Calculated properties

crystal	symmetry	case	method	remark	result	observed
Sn6O	P-31m	-	LDA	-	D(E) averaged from about 0.2 eV below to about 0.2 eV above EF 0.547 states/eV per atom	-
yttrium monoselenide	Fm-3m	at the lattice parameters of YS	PBEsol	-	D(E) averaged from about 0.2 eV below to about 0.2 eV above EF 0.419 states/eV per atom; mean magnitude of the group velocity on the Fermi surface 9.704 10⁵ m/s; GH 48.99 GPa; VRH-averaged elastic modulus E 132.2 GPa; stiffness matrix element C11 370.1 GPa; stiffness matrix element C12 33.99 GPa	-
diiron arsenide	P4/nmm	-	r²SCAN	-	D(E) averaged from about 0.2 eV below to about 0.2 eV above EF 0.728 states/eV per atom; spin polarization near the Fermi level -32.79 %; largest on-site spin moment 2.773 μB	ordered moment 1.28 μB (Cu2Sb type, for Fe, M(I) site)
Ni2CuAl2	P3m1	-	PBEsol	-	D(E) averaged from about 0.2 eV below to about 0.2 eV above EF 0.548 states/eV per atom	-
Co2PdNi3	P3m1	-1.5% biaxial strain in the (0001) plane	PBEsol	-	D(E) averaged from about 0.2 eV below to about 0.2 eV above EF 1.178 states/eV per atom; spin polarization near the Fermi level -71.85 %; largest on-site spin moment 1.742 μB; strain energy per atom 7.731 meV atom⁻¹; mean in-plane normal stress in the tension-positive convention -7.650 GPa	-
TiPdSi2	P21/m	+2.4% equibiaxial strain in (100)	TPSS	-	D(E) averaged from about 0.2 eV below to about 0.2 eV above EF 0.338 states/eV per atom	-
MoVS4	-	two-dimensional (2D) nanosheet, uniaxial strain εyy = -1%, y in-plane and ⊥ shortest lattice vector	vdW-DF	-	D(E) averaged from about 0.2 eV below to about 0.2 eV above EF 0.570 states/eV per atom; strain energy per atom 0.916 meV atom⁻¹; 2D uniaxial stress σ (positive in tension) -0.977 N/m	-
Mg	R-3m	-	LDA	-	D(E) averaged from about 0.2 eV below to about 0.2 eV above EF 0.387 states/eV per atom; GH 22.70 GPa; VRH-averaged elastic modulus E 57.79 GPa; stiffness matrix element C11 75.06 GPa; stiffness matrix element C12 31.42 GPa; stiffness matrix element C13 22.87 GPa	Mg (P63/mmc): shear modulus 16.2 GPa, Young's modulus 44.8 GPa (298 K)
MoReSe4	P-6m2	at the lattice parameters of MoReS4	LDA	-	D(E) averaged from about 0.2 eV below to about 0.2 eV above EF 0.458 states/eV per atom	-
PdSn	Pnma	-	LAK	-	D(E) averaged from about 0.2 eV below to about 0.2 eV above EF 0.218 states/eV per atom	-
GeSi3C3Sn	P3m1	+2.4% biaxial strain in (11-20), no Poisson relaxation	GFN1-xTB (tight binding)	-	D(E) averaged from about 0.2 eV below to about 0.2 eV above EF 0.130 states/eV per atom; strain energy per atom 16.72 meV atom⁻¹; mean in-plane normal stress in the tension-positive convention 7.524 GPa	-
fcc Ir	Fm-3m	-	optB88-vdW	-	D(E) averaged from about 0.2 eV below to about 0.2 eV above EF 0.972 states/eV per atom; mean magnitude of the group velocity on the Fermi surface 7.646 10⁵ m/s	-
MoCoNiSi3	R3m	-	r²SCAN	-	D(E) averaged from about 0.2 eV below to about 0.2 eV above EF 0.626 states/eV per atom	-
B4N3Sb	Pmm2	-	PBE+D4	-	D(E) averaged from about 0.2 eV below to about 0.2 eV above EF 0.315 states/eV per atom	-
palladium	Fm-3m	-	PBE	-	D(E) averaged from about 0.2 eV below to about 0.2 eV above EF 2.226 states/eV per atom; mean magnitude of the group velocity on the Fermi surface 2.759 10⁵ m/s; GH 42.82 GPa; VRH-averaged elastic modulus E 118.4 GPa; stiffness matrix element C11 200.6 GPa; stiffness matrix element C12 152.8 GPa	shear modulus 50 GPa, Young's modulus 123 GPa (polycrystal, conventional grain size), C11 222.13 GPa (single crystal, 293 K, ultrasonic), C12 173.5 GPa (single crystal)
Pt3Ni3Sn2	P-4m2	-2.4% strain along the [110] axis, no transverse cell relaxation	PBEsol	doubtful	D(E) averaged from about 0.2 eV below to about 0.2 eV above EF 0.382 states/eV per atom	-
WTiSi2	Pmc21	+1.5% uniaxial strain along [010]	r²SCAN	-	D(E) averaged from about 0.2 eV below to about 0.2 eV above EF 0.661 states/eV per atom; strain energy per atom 3.347 meV atom⁻¹; uniaxial stress σ (positive in tension) 5.143 GPa	-
C11b niobium disilicide	-	+1% biaxial strain in (001), no Poisson relaxation	LDA	-	D(E) averaged from about 0.2 eV below to about 0.2 eV above EF 0.323 states/eV per atom; mean magnitude of the group velocity on the Fermi surface 6.602 10⁵ m/s; strain energy per atom 3.399 meV atom⁻¹; mean in-plane normal stress in the tension-positive convention 4.081 GPa	-
TaNb2P3	I4/mmm	-	PBE	-	D(E) averaged from about 0.2 eV below to about 0.2 eV above EF 0.765 states/eV per atom	-
GePb2C2Sn	P3m1	at the lattice parameters of GeTa2C2Sn	SCAN	-	D(E) averaged from about 0.2 eV below to about 0.2 eV above EF 0.383 states/eV per atom	-
InGa2AlSe6	R3	-	LDA	doubtful	D(E) averaged from about 0.2 eV below to about 0.2 eV above EF 0.014 states/eV per atom	-
FePtNi2	Pmmm	-0.8% equibiaxial strain in (001)	WC	-	D(E) averaged from about 0.2 eV below to about 0.2 eV above EF 1.026 states/eV per atom; mean magnitude of the group velocity on the Fermi surface 2.784 10⁵ m/s; spin polarization near the Fermi level -51.06 %; largest on-site spin moment 2.777 μB	-
Fe2GaP	P21	-	r²SCAN	-	D(E) averaged from about 0.2 eV below to about 0.2 eV above EF 0.551 states/eV per atom; spin polarization near the Fermi level -29.07 %; largest on-site spin moment 1.735 μB	-
SnSiTe	P4/nmm	+0.8% equibiaxial strain in (001)	rev-vdW-DF2	-	D(E) averaged from about 0.2 eV below to about 0.2 eV above EF 0.452 states/eV per atom; mean in-plane normal stress in the tension-positive convention 0.800 GPa	-